Calculated properties

We ran HSE06 on germanium at the yttrium position in cubic Y2O3 (space group Ia-3, No. 206) (on the Y site with 6 O neighbours at a mean 2.28 Å, net spin 1 μB at charge 0 and 0 μB at charge -1) (remark: one charge is never the lowest (negative U); one vibration describes it poorly; such barriers missed their lab check, and real ones can be far lower) and found that its height of the crossing point above the initial-state minimum in the configuration coordinate diagram, electron capture at q = 0 is 0.40 eV and its E_b (Marcus), electron capture, q = 0 is 0.20 eV.

We ran HISS on cobalt at the gallium position in monoclinic Ga2O3 (on the Ga site with 6 O neighbours at a mean 2.00 Å, net spin 0 μB at charge 0 and 1 μB at charge -1, in a metastable form at charge -1) (remark: the spin is unsure; a lower electronic state was found; a real capture probably passes through an excited state; such barriers missed their lab check, and real ones can be far lower) and found that its height of the crossing point above the initial-state minimum in the configuration coordinate diagram, electron capture at q = 0 is 0.02 eV and its E_b (Marcus), electron capture, q = 0 is 0.02 eV.

We ran DD-r2SCAN on C on Ge's site next to N on Ge's site in diamond-cubic Ge (space group Fd-3m) (net spin 1 μB at charge 0 and 0 μB at charge -1) (remark: such barriers missed their lab check, and real ones can be far lower) and found that its height of the crossing point above the initial-state minimum in the configuration coordinate diagram, electron capture at q = 0 is 0.21 eV, its E_b (Marcus), electron capture, q = 0 is 0.14 eV and its Marcus-theory energy barrier to hole capture, initial charge -1 is 0.11 eV.

We ran HSE06 on Ru on Zn's site in wurtzite ZnO (space group P63mc) (net spin 0 μB at charge +2 and 1 μB at charge +1, in a metastable form at charge +1) (remark: a lower electronic state was found; such barriers missed their lab check, and real ones can be far lower) and found that its classical hole capture barrier at charge +1 from the configuration coordinate diagram is 0.13 eV.

We ran r²SCAN on silver at the zinc position in zincblende ZnS (net spin 1 μB at charge 0 and 0 μB at charge -1) (remark: from an extrapolated curve; such barriers missed their lab check, and real ones can be far lower) and found that its classical hole capture barrier at charge -1 from the configuration coordinate diagram is 0.14 eV.

We ran HISS on zinc at the indium position in c-In2O3 (on the In site with 6 O neighbours at a mean 2.19 Å, net spin 2 μB at charge +1 and 1 μB at charge 0) (remark: the same atoms are lower as another defect; the carrier changes its orbital on the way; from an extrapolated curve; such barriers missed their lab check, and real ones can be far lower) and found that its height of the crossing point above the initial-state minimum in the configuration coordinate diagram, electron capture at q = +1 is 0.28 eV.

We ran HSE06 on oxygen at the carbon position neighboring a carbon vacancy defect in 4H-SiC (on the hexagonal site of C and the quasi-cubic site of C, net spin 1 μB at charge +3 and 0 μB at charge +2) (remark: one charge is never the lowest (negative U); the pair isn't bound at some charges; from an extrapolated curve; such barriers missed their lab check, and real ones can be far lower) and found that its height of the crossing point above the initial-state minimum in the configuration coordinate diagram, electron capture at q = +3 is 2.46 eV.

When cobalt at the titanium position in rutile TiO2 (space group P4_2/mnm, No. 136) (net spin 3 μB at charge +2 and 2 μB at charge +1) is calculated with HISS (remark: the same atoms are lower as another defect; one charge is never the lowest (negative U); depends on the cell's size; from an extrapolated curve; such barriers missed their lab check, and real ones can be far lower), the height of the crossing point above the initial-state minimum in the configuration coordinate diagram, electron capture at q = +2 is 0.90 eV and the E_b (Marcus), electron capture, q = +2 is 0.52 eV.

We ran r²SCAN on nitrogen at the oxygen position in ZrHfO4 (space group Pc, No. 7) (on the O site with 2 Hf + 1 Zr neighbours at a mean 2.11 Å, net spin 1 μB at charge 0 and 0 μB at charge -1, in a metastable form at charge -1) (remark: one charge is never the lowest (negative U); such barriers missed their lab check, and real ones can be far lower) and found that its height of the crossing point above the initial-state minimum in the configuration coordinate diagram, electron capture at q = 0 is 0.78 eV and its E_b (Marcus), electron capture, q = 0 is 0.74 eV.

When substitutional selenium in cubic C (space group Fd-3m, No. 227) (net spin 0 μB at charge 0 and 1 μB at charge -1, in a metastable form at charge 0) is calculated with HISS (remark: such barriers missed their lab check, and real ones can be far lower), the height of the crossing point above the initial-state minimum in the configuration coordinate diagram, electron capture at q = 0 is 0.01 eV and the E_b (Marcus), electron capture, q = 0 is 0.02 eV.

When fluorine at the oxygen position neighboring an oxygen vacancy defect in α-quartz SiO2 (net spin 1 μB at charge 0 and 0 μB at charge -1, in a metastable form at charge 0) is calculated with HSE06 (remark: it has rearranged away from the named sites; one vibration describes it poorly; such barriers missed their lab check, and real ones can be far lower), the height of the crossing point above the initial-state minimum in the configuration coordinate diagram, electron capture at q = 0 is 0.01 eV, the E_b (Marcus), electron capture, q = 0 is 0.04 eV and the Marcus-theory energy barrier to hole capture, initial charge -1 is 0.18 eV.

When In on Hf's site next to Nb on Hf's site in monoclinic HfO2 (space group P21/c) (net spin 0 μB at charge 0 and 1 μB at charge -1) is calculated with DD-r2SCAN (remark: such barriers missed their lab check, and real ones can be far lower), the height of the crossing point above the initial-state minimum in the configuration coordinate diagram, electron capture at q = 0 is 0.41 eV and the E_b (Marcus), electron capture, q = 0 is 0.40 eV.

When copper at the silicon position in zincblende SiGe (an ordered alloy, net spin 1 μB at charge -2 and 0 μB at charge -3) is calculated with HSE06 (remark: from an extrapolated curve; such barriers missed their lab check, and real ones can be far lower), the classical hole capture barrier at charge -3 from the configuration coordinate diagram is 1.85 eV.

When Si on Hf's site in HfSiO4 (space group I41/amd) (net spin 2 μB at charge +2 and 1 μB at charge +1) is calculated with DD-r2SCAN (remark: the same atoms are lower as another defect; a real capture probably passes through an excited state; the carrier moves to other atoms on the way, and a lower barrier may exist; such barriers missed their lab check, and real ones can be far lower), the classical hole capture barrier at charge +1 from the configuration coordinate diagram is 0.00 eV and the Marcus-theory energy barrier to hole capture, initial charge +1 is 0.00 eV.

When Pb on Al's site in alpha-Al2O3 (space group R-3c) (net spin 1 μB at charge 0 and 0 μB at charge -1) is calculated with r²SCAN (remark: such barriers missed their lab check, and real ones can be far lower), the height of the crossing point above the initial-state minimum in the configuration coordinate diagram, electron capture at q = 0 is 1.00 eV, the E_b (Marcus), electron capture, q = 0 is 1.14 eV, the classical hole capture barrier at charge -1 from the configuration coordinate diagram is 1.49 eV and the Marcus-theory energy barrier to hole capture, initial charge -1 is 1.10 eV.

When strontium at the lanthanum position in rhombohedral perovskite AlLaO3 (net spin 1 μB at charge 0 and 0 μB at charge -1) is calculated with DD-r2SCAN (remark: from an extrapolated curve; such barriers missed their lab check, and real ones can be far lower), the classical hole capture barrier at charge -1 from the configuration coordinate diagram is 0.02 eV and the Marcus-theory energy barrier to hole capture, initial charge -1 is 0.04 eV.

We ran HISS on tin at the indium position neighboring an oxygen interstitial in monoclinic ZnGaInO4 (space group P2/m, No. 10) (with its cations ordered, on the In site with 6 O neighbours at a mean 2.19 Å, net spin 1 μB at charge 0 and 0 μB at charge -1) (remark: one charge is never the lowest (negative U); it has rearranged away from the named sites; the pair isn't bound at some charges; the carrier changes its orbital on the way; one vibration describes it poorly; from an extrapolated curve; such barriers missed their lab check, and real ones can be far lower) and found that its classical hole capture barrier at charge -1 from the configuration coordinate diagram is 0.40 eV.

When osmium at the magnesium position in MgO (net spin 1 μB at charge +1 and 0 μB at charge 0) is calculated with HSE06 (remark: the carrier changes its orbital on the way; from an extrapolated curve; such barriers missed their lab check, and real ones can be far lower), the classical hole capture barrier at charge 0 from the configuration coordinate diagram is 1.13 eV.

We ran HISS on sulfur at the nitrogen position neighboring an aluminum vacancy defect in AlN (net spin 1 μB at charge -1 and 0 μB at charge -2) (remark: from an extrapolated curve; such barriers missed their lab check, and real ones can be far lower) and found that its classical hole capture barrier at charge -2 from the configuration coordinate diagram is 1.43 eV.

We ran DD-r2SCAN on carbon at the silicon position neighboring carbon at the silicon position in beta-Si3N4 (net spin 1 μB at charge -1 and 0 μB at charge -2, in a metastable form at charge -1) (remark: one charge is never the lowest (negative U); from an extrapolated curve; such barriers missed their lab check, and real ones can be far lower) and found that its classical hole capture barrier at charge -2 from the configuration coordinate diagram is 0.45 eV.

We ran DD-r2SCAN on platinum at the indium position in InP (net spin 2 μB at charge +1 and 3 μB at charge 0) (remark: the spin is unsure; such barriers missed their lab check, and real ones can be far lower) and found that its height of the crossing point above the initial-state minimum in the configuration coordinate diagram, electron capture at q = +1 is 1.42 eV, its E_b (Marcus), electron capture, q = +1 is 2.03 eV and its Marcus-theory energy barrier to hole capture, initial charge 0 is 0.08 eV.

We ran HISS on a fluorine interstitial in cubic CaF2 (space group Fm-3m, No. 225) (net spin 0 μB at charge +1 and 1 μB at charge 0) (remark: the spin is unsure; may be a broken-symmetry spin state; one vibration describes it poorly; the carrier changes its orbital on the way; such barriers missed their lab check, and real ones can be far lower) and found that its classical hole capture barrier at charge 0 from the configuration coordinate diagram is 0.40 eV and its Marcus-theory energy barrier to hole capture, initial charge 0 is 0.18 eV.

When iron at the silicon position in orthorhombic Si2N2O (space group Cmc2_1, No. 36) (net spin 3 μB at charge +1 and 4 μB at charge 0) is calculated with r²SCAN (remark: the spin is unsure; from an extrapolated curve; such barriers missed their lab check, and real ones can be far lower), the classical hole capture barrier at charge 0 from the configuration coordinate diagram is 0.10 eV and the Marcus-theory energy barrier to hole capture, initial charge 0 is 0.11 eV.

When magnesium at the tin position in tetragonal rutile SnO2 (net spin 2 μB at charge 0 and 1 μB at charge -1) is calculated with HISS (remark: such barriers missed their lab check, and real ones can be far lower), the height of the crossing point above the initial-state minimum in the configuration coordinate diagram, electron capture at q = 0 is 0.16 eV, the E_b (Marcus), electron capture, q = 0 is 0.17 eV and the Marcus-theory energy barrier to hole capture, initial charge -1 is 0.01 eV.

When Ba on Zr's site in monoclinic ZrO2 (space group P21/c) (net spin 2 μB at charge +2 and 1 μB at charge +1) is calculated with DD-r2SCAN (remark: the same atoms are lower as another defect; from an extrapolated curve; such barriers missed their lab check, and real ones can be far lower), the height of the crossing point above the initial-state minimum in the configuration coordinate diagram, electron capture at q = +2 is 2.01 eV.

When gallium on the arsenic site in GaAs (net spin 1 μB at charge -1 and 0 μB at charge -2) is calculated with DD-r2SCAN (remark: from an extrapolated curve; such barriers missed their lab check, and real ones can be far lower), the classical hole capture barrier at charge -2 from the configuration coordinate diagram is 0.71 eV.

When molybdenum at the titanium position in tetragonal TiSrO3 (space group I4/mcm, No. 140) (net spin 2 μB at charge 0 and 3 μB at charge -1) is calculated with r²SCAN (remark: the carrier changes its orbital on the way; depends on the cell's size; may include a distortion of the host itself; such barriers missed their lab check, and real ones can be far lower), the height of the crossing point above the initial-state minimum in the configuration coordinate diagram, electron capture at q = 0 is 0.07 eV, the E_b (Marcus), electron capture, q = 0 is 0.07 eV and the Marcus-theory energy barrier to hole capture, initial charge -1 is 1.32 eV.

When Au on Ga's site in CuAu-I ordered InGaAs2 (space group P-4m2) (net spin 0 μB at charge 0 and 1 μB at charge -1) is calculated with HSE06 (remark: the spin is unsure; such barriers missed their lab check, and real ones can be far lower), the height of the crossing point above the initial-state minimum in the configuration coordinate diagram, electron capture at q = 0 is 0.15 eV, the E_b (Marcus), electron capture, q = 0 is 0.17 eV, the classical hole capture barrier at charge -1 from the configuration coordinate diagram is 0.21 eV and the Marcus-theory energy barrier to hole capture, initial charge -1 is 0.15 eV.

When aluminum at the gallium position neighboring zinc at the gallium position in GaN (net spin 1 μB at charge 0 and 0 μB at charge -1) is calculated with HSE06 (remark: from an extrapolated curve; such barriers missed their lab check, and real ones can be far lower), the classical hole capture barrier at charge -1 from the configuration coordinate diagram is 0.00 eV and the Marcus-theory energy barrier to hole capture, initial charge -1 is 0.01 eV.

We ran HISS on magnesium at the scandium position in cubic Sc2O3 (space group Ia-3, No. 206) (on the Sc site with 6 O neighbours at a mean 2.12 Å, net spin 2 μB at charge +1 and 1 μB at charge 0) (remark: the same atoms are lower as another defect; from an extrapolated curve; such barriers missed their lab check, and real ones can be far lower) and found that its classical hole capture barrier at charge 0 from the configuration coordinate diagram is 0.03 eV and its Marcus-theory energy barrier to hole capture, initial charge 0 is 0.04 eV.

We ran HISS on cobalt at the lanthanum position in hexagonal La2O3 (space group P-3m1, No. 164) (net spin 3 μB at charge -1 and 2 μB at charge -2, in a metastable form at charge -1) (remark: it has rearranged away from the named sites; the carrier changes its orbital on the way; from an extrapolated curve; such barriers missed their lab check, and real ones can be far lower) and found that its height of the crossing point above the initial-state minimum in the configuration coordinate diagram, electron capture at q = -1 is 0.02 eV.